According to Stillinger-Weber (force field), wurtzite ZnS (No. 186) (started as wurtzite) has an E − E(P3m1) of 0.00 meV per atom.